Computed values

When a neutral V<sub>Li</sub> center (site 2 of 3) in Li<sub>5</sub>SbO<sub>5</sub> [C2/m] (33-atom cell) is calculated with PBE, the mean outward relaxation of the nearest neighbours around the defect is 0.129 angstrom and the largest displacement of a host atom is 0.184 angstrom.

When ordered In<sub>0.4</sub>Ga<sub>0.4</sub>Al<sub>0.2</sub>P [Cm] is calculated with PBEsol, the lowest optical phonon frequency at Γ (imaginary shown as negative) is 61.11 cm-1.

We ran SevenNet-l3i5 (machine-learned potential) on hafnium cobalt germanide (Hf<sub>3</sub>Co<sub>2</sub>Ge<sub>3</sub>) [Cmcm] and found that its lowest optical phonon frequency at Γ (imaginary shown as negative) is 47.35 cm-1.

When a neutral Si<sub>Pt</sub> center in barium platinum silicide (BaPtSi) [P2<sub>1</sub>3] (24-atom cell, from the pure elements) is calculated with PET-OMAD-S (machine-learned potential), the formation energy is 1.74 eV.

We ran PBE on the (110) face of Pd-Ni-Au compound PdNiAu<sub>2</sub> [P4/mmm] (8.3 Å film) and found that its specific surface energy is 1.24 J/m2.

When a neutral Zn-on-Ga antisite in InGaZnO4 [R3m] (28-atom cell, from the pure elements) is calculated with PBE (remark: doubtful: it includes the strain energy of another functional's geometry), the formation energy is 2.49 eV.

When PdNiGeSi [Pmn2<sub>1</sub>] is calculated with PET-OMat-S (machine-learned potential), the lowest optical phonon frequency at Γ (imaginary shown as negative) is 94.71 cm-1.

We ran PW91 on ordered SnSe<sub>0.5</sub>S<sub>1.5</sub> [R-3m] (remark: doubtful: it includes the strain energy of another functional's geometry) and found that its excess enthalpy over a mechanical mixture of Fd-3m SnS<sub>2</sub> and Fd-3m SnSe<sub>2</sub> is 2.022 meV atom⁻¹.